LiCuAg3Zn4 (space group Imm2) by HISS → N(E) within ~0.2 eV of E_F 0.217 states/eV per atom
Rh2Al2Sn (space group P-3m1) by vdW-DF3-opt1 → N(E) within ~0.2 eV of E_F 0.441 states/eV per atom
TiWS3Se (space group R3m) by GFN1-xTB (tight binding) (remark: doubtful: it relaxed to a cell whose proportions differ from the given one's by over 8%) → N(E) within ~0.2 eV of E_F 0.741 states/eV per atom, modulus of rigidity (Hill average) 24.18 GPa, E_VRH 64.00 GPa, elastic constant C11 164.1 GPa, elastic constant C12 42.70 GPa, elastic constant C13 18.34 GPa
LaZrN2 (space group P4/mmm) by HSE12 → N(E) within ~0.2 eV of E_F 0.195 states/eV per atom, average band velocity magnitude at E_F 10.17 10⁵ m/s